DFT results

When Ba2Zn2Sb2O (P63/mmc) is calculated with r²SCAN, the formation energy is -1.34 eV/atom.